Calculated properties

- ordered Mg0.5Hg0.5Te (space group I-42d): DFT (LDA) orientationally averaged effective hole mass (harmonic average) 0.160 m_e
- MnNi2Al3 (space group P4/mmm), (110) surface, 4.0 Å film: PBEsol+SOC work function φ 4.68 eV
- ordered Rb0.2Na0.8I (space group C2/m), (010) surface, 4.6-Å-thick slab: DFT-HSE06 ionisation energy 6.33 eV
- Y5ScSb6 (space group C2/m), Ge-for-Sb substitution (site 2 of 2), substituted fraction x = 1/18: DFT-PBEsol density of states N(E) averaged over approximately EF ± 0.4 eV 0.213 states/eV per atom
- Ru2Co (space group P-6m2), (11-20) surface, 6.6-Å-thick slab: DFT-HSE06 density of states N(E) averaged over approximately EF ± 0.2 eV 0.526 states/eV per atom, spin polarisation in the vicinity of the Fermi level -4.95 %, max. atomic spin moment ms 2.239 μB
- famatinite Cu3SbS4, Hf-for-Sb substitution, substituted fraction x = 1/4: rev-vdW-DF2 (remark: doubtful: it includes the strain energy of another functional's geometry) energy of substitution -4.00 eV
- Hg3Zn3S4Se2 (space group Pmm2), neutral H at an interstitial site, calculated in a cell of 24 atoms: DFT-HSE06 calculated maximum gap around the Fermi energy 0.858 eV, calculated HOMO-LUMO energy gap ΔEHL 0.000 eV
- BaSF (space group C2/m), (100) surface, 8.8-Å-thick slab: HSE12s electron affinity 1.04 eV
- Hf4Al2S (space group P-1): DFT-PBEsol density of states N(E) averaged over approximately EF ± 0.4 eV 0.553 states/eV per atom
- Pd6AuZn2, thin film exposing the (010) face, thickness ≈ 11 Å, indexed as {001} in the underlying tetragonal cell, Cu substituted for the outermost Pd: DFT-HSE06 work function φ 4.22 eV
- Ta2NbCN2 (space group P3m1), (11-20) surface, 8.9-Å-thick slab: DFT-HSE06 calculated band-gap energy 0.00 eV
- Ca4RhAg3 (space group R-3m), (10-10) surface, 7.3 Å film: HSEsol calculated band-gap energy 0.00 eV
- Sc5Bi (space group Cmmm), (010) surface, 13.9-Å-thick slab: DFT-PBEsol surface energy σ 1.51 J/m^2
- LaRh6Si4 (space group P-6m2): DFT-PBEsol density of states N(E) averaged over approximately EF ± 0.4 eV 0.363 states/eV per atom
- Rb2CdSnTe4 (space group I-42m): DFT-PBEsol orientationally averaged effective hole mass (harmonic average) 0.695 m_e
- α-AgGaO2, Pb-for-Ag substitution, substituted fraction x = 1/7: DFT-r2SCAN cell spin magnetic moment 0.964 μB, max. atomic spin moment ms 0.088 μB